## Tl2WO4 (thallous tungstate) (Fd-3m, #227)
r2SCAN results
crystallographic density Dx: 8.10 g/cc
E_coh per atom: 5.08 eV/atom
experimental value: Tl2WO4 (hexagonal): density = 7.854 g/cm³

## TaNi6Al (P63/mmc), no spin
r²SCAN+rVV10 results
crystallographic density Dx: 10.25 g/cc
E_coh per atom: 5.60 eV/atom
DOS(EF): 0.152 per eV per atom

## K2Ni5P5 (I4/m)
r²SCAN+rVV10 results
crystallographic density Dx: 3.88 g/cc
decomposition energy (negative if stable): 81 meV per atom
E_coh per atom: 4.16 eV/atom
DOS(EF): 0.49 per eV per atom

## FeCoOsGe (F-43m)
r2SCAN results
crystallographic density Dx: 12.31 g/cc
E_coh per atom: 5.38 eV/atom
DOS(EF): 0.188 per eV per atom

## BAsO3 (Cc, #9)
r2SCAN results
crystallographic density Dx: 3.20 g/cc
decomposition energy (negative if stable): 41 meV per atom
E_coh per atom: 5.38 eV/atom

## MgCuGa (Imma, #74)
r2SCAN results
crystallographic density Dx: 5.68 g/cc
E_coh per atom: 3.02 eV/atom
DOS(EF): 0.25 per eV per atom

## CaMnScO4 (C2)
r²SCAN+U+rVV10 results
crystallographic density Dx: 4.30 g/cc
decomposition energy (negative if stable): 23 meV per atom

## MnRhP (F-43m, #216)
r2SCAN results
crystallographic density Dx: 6.86 g/cc
decomposition energy (negative if stable): 281 meV per atom
E_coh per atom: 4.49 eV/atom
DOS(EF): 0.47 per eV per atom

## WRe2Ni2Os (P2_1/m, #11)
r2SCAN results
crystallographic density Dx: 17.76 g/cc
E_coh per atom: 6.70 eV/atom
DOS(EF): 0.787 per eV per atom

## ScTaCo6B4 (P6/mmm, #191)
r2SCAN results
crystallographic density Dx: 8.76 g/cc
E_coh per atom: 5.80 eV/atom
DOS(EF): 0.43 per eV per atom

## NbHSe2 (P6_3/mmc, #194)
PBE results
crystallographic density Dx: 5.31 g/cc
E_coh per atom: 4.40 eV/atom

## NaOCN (sodium cyanate) (Pnma, #62)
PBE results
crystallographic density Dx: 1.33 g/cc
E_coh per atom: 5.27 eV/atom

## MgTiSb2O6 (R3)
r²SCAN+rVV10 results
crystallographic density Dx: 4.57 g/cc
decomposition energy (negative if stable): 49 meV per atom
E_coh per atom: 5.27 eV/atom

## Li2PdAs2 (P2_1/c, #14)
r2SCAN results
crystallographic density Dx: 5.24 g/cc
decomposition energy (negative if stable): -52 meV per atom
E_coh per atom: 3.26 eV/atom

## LiSn (P2/m, #10)
r2SCAN results
crystallographic density Dx: 5.07 g/cc
decomposition energy (negative if stable): -19 meV per atom
E_coh per atom: 2.75 eV/atom
DOS(EF): 0.26 per eV per atom

## U2GeN2 (I4/mmm, #139)
PBE results
crystallographic density Dx: 11.40 g/cc
decomposition energy (negative if stable): 17 meV per atom
E_coh per atom: 6.41 eV/atom
DOS(EF): 1.66 per eV per atom